| Compound | Space group | Case | Theory | Distance from the Zr atom to its nearest neighbour, N (charge 0) [Å] | Displacement of the Zr atom from the lattice site (charge 0) [Å] | Distance from the Zr atom to its nearest neighbour, N (charge -2) [Å] | Displacement of the Zr atom from the lattice site (charge -2) [Å] | Distance from the Zr atom to its nearest neighbour, N (charge -3) [Å] | Displacement of the Zr atom from the lattice site (charge -3) [Å] |
|---|---|---|---|---|---|---|---|---|---|
| silicon carbodiimide nitride | Aea2, #41 | Zr replacing Si (Zr_{Si}) | r2SCAN meta-GGA | 2.03 | 0.35 | 2.10 | 0.70 | 2.06 | 0.75 |